Within r²SCAN+D3(BJ), trigonal Hf2PbSe8Zr (P3m1) is found to have a ΔHf of -1.19 eV/atom.

cubic F6NaRb2Zn (Fm-3m) was studied in DFT (r2SCAN) (remark: doubtful: the average over energy may be far from the value at the Fermi level itself, and can even change the other way), where its density of states within about 0.2 eV of the Fermi energy equals 0.857 states/eV per atom.

monoclinic AlNaSe2 (C2) was studied in DFT (r2SCAN), where its a-axis length equals 6.006 Å, its unit-cell edge length b equals 14.17 Å, its c-axis lattice parameter equals 6.938 Å, its mass density equals 2.339 g/cc, its mean nearest-neighbor separation equals 2.530 Å and its lattice parameter β (conventional cell) equals 90.21 °.

hexagonal LuSSeTl (P-6m2) was studied in DFT (r2SCAN), where its low-frequency dielectric constant equals 23.0.

NbSiAs (P4/nmm) (on the lattice of NbSiSb) was studied in hybrid DFT (HSE06), where its minimum optical phonon frequency ω_min at the Γ point (imaginary modes negative) equals 87.68 cm-1.

Within DFT-PBEsol, tetragonal InSn (P4/mmm) is found to have a V/N of 26.1 Å3/atom.

Within optB88-vdW, tetragonal Mn3Nb2Ti (P4/mmm) is found to have a net spin moment of 0.00 μB/atom.

Within DFT-PBEsol, tetragonal CoMn3Ni4 (P4/mmm) (under uniaxial strain of +0.8% in the [110] direction) (remark: not the ground state) is found to have a density of states within about 0.2 eV of the Fermi energy of 1.323 states/eV per atom, a spin polarization near EF of 11.54 %, a maximum local spin moment of 1.779 μB, a strain energy Es of 0.388 meV/atom and a σ_uniaxial (tensile > 0) of 1.434 GPa.

Within hybrid DFT (HSE06), SrMg2Bi2 (P-3m1) is found to have a minimum optical phonon frequency ω_min at the Γ point (imaginary modes negative) of 55.49 cm-1.

tetragonal Si2Ta2TiZr (P4mm) was studied in r²SCAN+SOC, where its density of states within about 0.4 eV of the Fermi energy equals 0.462 states/eV per atom and its mixing energy relative to ZrTaSi and TiTaSi in the P4/nmm structure equals 14.62 meV/atom.

tetragonal C4Ca3Fe4La (I4mm) was studied in DFT (r2SCAN), where its minimum optical phonon frequency ω_min at the Γ point (imaginary modes negative) equals 87.56 cm-1.

tetragonal GePSr (P4/nmm) was studied in MACE-MPA-0 (machine-learned potential), where its ΔHf equals -0.67 eV/atom.